Calculated properties

Crystal; Case; Functional; Remark; Difference between the numbers of majority- and minority-spin electrons at 1.2 Å; Difference between the numbers of majority- and minority-spin electrons at 2.2 Å
two-atom system of uncharged Ar and W in free space; lowest-energy state found, separate α and β spatial orbitals; scalar-relativistic LDA; unlike r2SCAN's; 0.00; 4